perovskite SrHfO₃ with 1 substitutional Sc_Hf and 1 interstitial H in 8 formula units (lowest-energy configuration found, zero stress, space group P1, pseudocubic axes a ≤ b ≤ c, single-domain response at 0 K and constant strain) was studied in r2SCAN+rVV10 with PBEsol's Born charges and ε∞ (remark: this method missed its lab check), where its average static permittivity ⟨ε_s⟩ equals 26.2, its ε_a(0) equals 24.5, its static relative permittivity along the b axis equals 25.8 and its static dielectric tensor component ε_cc equals 28.2.
Within PBEsol + Boltzmann transport with a constant mean free path, In₂AgNa₃ [Fd-3m] (r2SCAN-optimized geometry) (remark: not checked against measurements) is found to have a transverse ordinary magnetoresistance Δρ/ρ_0 (three-axis mean, B × mean free path = 100 T·nm) of 4.7 %, a transverse ordinary magnetoresistance Δρ/ρ_0 (three-axis mean, B × mean free path = 1000 T·nm) of 58 %, an orbital Δρ_∥/ρ_0 averaged over three axes at Bℓ = 100 T·nm of 2.5 % and an orbital Δρ_∥/ρ_0 averaged over three axes at Bℓ = 1000 T·nm of 29 %.
the Si(SiH₃)₂(OH)-SiH₃ + ClO⁻ reaction in water (Si–Si bond oxidation, silicon cluster model) (3 additional explicit water molecules, 1 M etchant, stepwise oxidation) was studied in LC-ωPBE-D3(BJ)/SMD//B3LYP-D4 (remark: this method missed its lab check), where its G(reactant complex) − G(separated reactants) at 25 °C equals 18.6 kJ/mol, its Gibbs free energy of the first transition state (Si-O bond formation) relative to the separated reactants at 25 °C equals 45.8 kJ/mol, its free energy of the intermediate before bond cleavage with respect to the isolated reactants at 25 °C equals 41.4 kJ/mol, its Gibbs energy of the second transition state relative to the separated reactants (Si-O forms, Si-Si breaks and O-Cl breaks, 25 °C) equals 65.6 kJ/mol and its ΔG(separated reactants → product complex) at 25 °C equals -466.7 kJ/mol.
Within rev-vdW-DF2, the CHCHCHCHCHC* ⟶ CHCCHCHCHC* + H* dissociation on the mixed Ru/Si-terminated (110) facet of RuSi (CsCl type) (remark: not checked against measurements) is found to have a surface reaction energy ΔE, each adsorbate in its own cell of 0.11 eV.
the gas-phase dissociative ionization e⁻ + B(NMe2) → B⁺ + NMe2 + 2 e⁻ was studied in ωB97M-V//ωB97X-D3(BJ) (remark: not checked against measurements), where its 0 K thermochemical limit for the reaction equals 13.50 eV.
a missing N atom near the SiO₂-on-Si₃N₄ interface (a-Si₃N₄ side, 4.6 Å from interface 1, site with 3 Si nearest neighbors) was studied in r²SCAN (remark: one site in one model; not converged with the cell's size; the same calculation in HSE06 missed its lab check), where its Fermi level above the amorphous Si₃N₄ VBM at which charge states +1 and 0 have equal formation energy equals 1.96 eV.
Within HSE06, the Cr_{Ga} defect in GaN (lowest-energy structure taken separately for each charge) (remark: not checked against measurements) is found to have a (+/0) thermodynamic transition level above the valence band edge of 2.04 eV, a pressure derivative of the (+1/0) level position above the valence-band maximum of 12 meV/GPa and a shift per unit pressure of the (+1/0) trap depth measured from the conduction band edge, E_C − E_T of 26 meV/GPa.
the overall reaction MoCl₅ (g) + 5 SiH(CH₃)₃ (g) → Mo (s) + 5 SiCl(CH₃)₃ (g) + 5/2 H₂ (g) was studied in optB88-vdW//rev-vdW-DF2 (remark: this method missed its lab check, putting depositions too far uphill), where its ΔE_rxn (electronic) equals -4.26 eV, its reaction free energy ΔG(T = 200 °C, p_i = 1 bar for each gas) equals -4.92 eV, its reaction free energy ΔG(T = 300 °C, p_i = 1 bar for each gas) equals -5.04 eV and its reaction free energy ΔG(T = 400 °C, p_i = 1 bar for each gas) equals -5.17 eV.
Nb₅Sr₂O₉ [P4/mmm] (r2SCAN-optimized geometry) was studied in HSE06 + Boltzmann transport with a constant mean free path (remark: the same calculation in r2SCAN missed its lab check; so anisotropic that a polycrystal's value can lie far from the mean), where its weak-field ordinary Hall coefficient at 295 K with the magnetic field along the a axis equals -3.16 ×10⁻¹⁰ m³/C, its 295 K low-field ordinary Hall coefficient (B along c, electrons negative, holes positive) equals -4.62 ×10⁻¹⁰ m³/C and its direction-averaged ordinary low-field Hall coefficient R_H at 295 K (negative for electrons) equals -3.65 ×10⁻¹⁰ m³/C.
*CHNC(CH₃)NCH → *CHNC(CH₃)NC + *H on the Al/Co-terminated CoAl(110) facet was studied in harmonic transition-state theory on rev-vdW-DF2 (remark: this method missed its lab check on barriers), where its log10(k_1/s⁻¹), forward step, T = 200 °C equals 10.7, its log10(k_1/s⁻¹), forward step, T = 300 °C equals 11.2, its log10(k_1/s⁻¹), forward step, T = 400 °C equals 11.5 and its log₁₀(k_−1/s⁻¹), reverse step, per site with θ = 1 for each reacting adsorbate, T = 300 °C equals 5.4.
Within HSE06, the Sᵢ defect in AlN (in the lowest-lying minimum on its diffusion path) (remark: depends on the cell's size; a rival form or path lies close; not checked against measurements) is found to have a lowest principal elastic dipole moment at charge -2 and E_F = E_v (positive sign: defect expands the lattice) of 11.0 eV, an intermediate principal value of the elastic dipole tensor (positive = expansive) for charge state -2, Fermi level at the VBM of 38.0 eV and a largest principal elastic dipole component, q = -2, Fermi level referenced to and set at the VBM (positive sign for lattice dilation) of 38.9 eV.
Cl on O's site in amorphous InGaZnO4 of low density (5.24 g/cm³) (at an O site originally bonded to Ga at 1.81 Å, Ga at 1.86 Å, Zn at 2.00 Å, Fermi level at the conduction band minimum, against ½Cl2 and ½O2) was studied in DD-PBE0 (remark: a learned potential made the glass; not checked against measurements; one site in one model; the ion has left its site, so it's more like an interstitial near a neutral vacancy), where its energy required to form the defect in charge state -1 equals 2.23 eV.